Simulation summary

[HSE06+D3] Al2Ga4SeS5 (Cm): mean Al–neighbor distance (4 nearest neighbors) = 2.390 Å